We ran HSE06 without spin-orbit coupling, at 300 K on InZn7Mg6Te7Se7 in R3, No. 146 (carriers: electrons) and found that its HSE06 electron DOS effective mass without SOC is 0.38 mₑ.